Formula  Method  Remark  Result
the reaction CH2OH* → CHOH* + H* on Al/Ni-terminated NiAl(110)  harmonic transition-state theory on r2SCAN+rVV10//rev-vdW-DF2  the same calculation in rev-vdW-DF2 missed its lab check on barriers  decadic logarithm of the forward rate coefficient in s⁻¹ at 200 °C 6.1; decadic logarithm of the forward rate coefficient in s⁻¹ at 300 °C 7.2; decadic logarithm of the forward rate coefficient in s⁻¹ at 400 °C 8.0; log10 of the reverse rate coefficient in s⁻¹ per surface site at 300 °C, for unit coverages of the reacting species 8.5
ligand-elimination step RuCl* + H* → Ru* + HCl* on Ru(0001)  harmonic transition-state theory on r2SCAN+rVV10//rev-vdW-DF2  the same calculation in rev-vdW-DF2 missed its lab check on barriers; probably too high; only an estimate, as no saddle converged  lg(k_f/s⁻¹) at 200 °C, site-normalised, unit coverages -8.2; lg(k_f/s⁻¹) at 300 °C, site-normalised, unit coverages -4.1; lg(k_f/s⁻¹) at 400 °C, site-normalised, unit coverages -1.3; log10 of the reverse rate coefficient in s⁻¹ per surface site at 300 °C, for unit coverages of the reacting species 12.5